Calculated properties

1. intermetallic V5Mo2 in C2/m, monoclinic, (0 0 1) surface, terminated by V over V and V: r²SCAN work function Φ 3.59 eV
2. PdCu3N in Pm-3m, (111) surface, ending in half a plane of N over PdCu3: r²SCAN work function Φ 5.45 eV